Compound	System	Functional	Remark	Vertical IP [eV]
gaseous FeBr2(CO)2	name: dibromodicarbonyliron	CCSD(T)//ωB97X-D3(BJ)	not checked against measurements	8.87